DFT results

- Cl2 H1 Sc1 [P6₃/mmc]: DD-RSH-CAM calculated excess of the least direct gap over the band gap by DD-RSH-CAM 0.04 eV